DFT results

β-Ga2O3 (space group No. 12), pair made of Ca substituting for Ga and Hf substituting for Ga, q = +1, S = 1/2, 6-fold and 6-fold coordinated Ga sites with mean O–Ga distances of 2.00 and 2.00 Å, approximate C1 symmetry; r²SCAN on HSE06 geometries; total spin population on the Ca atoms 0.00 electrons; total spin population on the Ga atoms -0.02 electrons; total spin population on the Hf atoms 0.00 electrons; total spin population on the O atoms 1.02 electrons
wurtzite GaN (space group P63mc), Ca on Ga's site next to Sn on Ga's site, charge +1, spin 1/2, about C1 symmetry; hybrid DFT (HSE06); total spin population on the Ca atoms 0.04 electrons; total spin population on the Ga atoms -0.02 electrons; total spin population on the N atoms 0.98 electrons; total spin population on the Sn atoms 0.00 electrons